Computed values

With r2SCAN+rVV10, we obtain for a film of hexagonal TaB2 (0001) on trigonal SrMg2N2 (0001) (remark: this method failed a lab check: work of separation) a work of separation of 1.32 J/m².